formula	case	functional	remark	energy of reaction from the separated gas molecule and glass, negative when energetically favored [eV]
amorphous HfSiO4	reaction Hf-O + H2 → Hf-H + H-O of one molecule with one Hf-O bond, at one 1.94 Å bond picked for a low transition state and for a low product, with the attacked Hf bonded to 7 O, and the leaving O to 2 Hf at an angle of 122° to the bond	rev-vdW-DF2 on r2SCAN+rVV10 geometries	the same calculation in r2SCAN+rVV10 missed its lab check on reaction energies; a learned potential made the glass; other bonds change too; the search is unsure in glasses with a metal; the attacked bond doesn't fully break	0.23